DFT results

According to LAK on r2SCAN geometries, a Ga atom (neighbours O at 1.80 and 1.83 Å; H at 1.90 Å; nearest metal Zn at 2.83 Å; 1.9 Å from the defect) with the most spin in its sphere at an O vacancy holding one H (charge 0; as H on metal; the missing O was bonded to 2 Ga and 1 Zn; nearest metals Ga at 2.1 Å, Ga at 2.5 Å, Zn at 2.7 Å, Ga at 3.4 Å and In at 3.4 Å) in amorphous InGaZnO4 of low density (5.24 g/cm³) (remark: a learned potential made the glass; this form is never the stable one in HSE06) has a N_s↑ − N_s↓ in the atom's PAW sphere of 0.172 electrons, a p-orbital spin population in the atom's PAW sphere of 0.116 electrons and a d component of the site-projected spin magnetisation (PAW sphere) of 0.002 electrons.
According to r²SCAN, a Ga atom (neighbours O at 1.81, 1.82 and 1.86 Å; nearest metal Ga at 2.85 Å; 1.98 Å from the defect) with the most spin in its sphere at an O vacancy with one H 3.4 Å away (charge 0; as H on metal; the missing O was bonded to 2 Ga and 1 Zn; the metals nearest to the vacant site are Ga at 1.3 Å, Ga at 2.0 Å, Zn at 2.6 Å, Zn at 3.1 Å and Zn at 3.4 Å) in a-InGaZnO (In:Ga:Zn = 1:1:2) (remark: a learned potential made the glass; this form is never the stable one in HSE06) has a N_s↑ − N_s↓ in the atom's PAW sphere of 0.057 electrons, a p-orbital spin population in the atom's PAW sphere of 0.094 electrons and a d component of the site-projected spin magnetisation (PAW sphere) of 0.012 electrons.